First-principles data

Compound; Space group; Theory; Result
Li2PtH2; Immm; r²SCAN; "mass density 7.12 g/cm3; energy above the convex hull of competing phases -29 meV/atom; cohesive energy 3.25 eV per atom; total DOS at the Fermi energy 0.07 per eV per atom"
Al2ReN4; Fd-3m; r²SCAN; E_form -0.72 eV per atom
zinc orthotellurate; R3, rhombohedral; r²SCAN+rVV10; "mass density 6.56 g/cm3; energy above the convex hull of competing phases 20 meV/atom; cohesive energy 3.97 eV per atom"
TlPbSeF; R3m, rhombohedral; rev-vdW-DF2; mass density 8.26 g/cm3